We ran r2SCAN+rVV10 on tetragonal potassium tetraperoxovanadate in I-42m, tetragonal and found that its magnetic moment per atom is 0.00 Bohr magnetons per atom.
We ran HSE06 on triclinic ZnCuGeSi2As5 in P1, triclinic and found that its atomic volume is 21.5 Å³ per atom.
We ran r2SCAN+rVV10 on trigonal WAs2Te2 in P3m1, trigonal and found that its lowest optical phonon frequency at Γ is 23 cm-1 and its maximum zone-center phonon frequency with LO-TO splitting is 315 cm-1.
We ran HSE06 on monoclinic VSbO5 in P21/m, monoclinic and found that its calculated Eg^dir is 4.15 eV.
We ran r2SCAN on orthorhombic CdNaSb in Pnma, orthorhombic and found that its minimum directional electron effective mass is 0.10 m_e, its largest principal value of the conduction-band effective mass tensor is 2.83 m_e, its conduction-band density of states effective mass is 0.32 m_e, its CB to CB+1 separation ΔE at the CBM k-point is 0.08 eV, its closest approach in energy of the next band to the lowest conduction band in the vicinity of the CBM is 0.07 eV and its hole effective mass in the lightest direction is 0.33 m_e.
We ran r2SCAN+rVV10 on orthorhombic GeS in Pnma and found that its lowest optical phonon frequency at Γ is 44 cm-1 and its maximum phonon frequency ω_max is 338 cm-1.
We ran r2SCAN+rVV10 on rhombohedral InRb3As2 in R-3m, rhombohedral and found that its ΔHf is -0.49 eV atom⁻¹.
We ran r2SCAN+rVV10 on orthorhombic SnSrNa2Se4 in Fmm2, orthorhombic and found that its ΔHf is -1.28 eV atom⁻¹.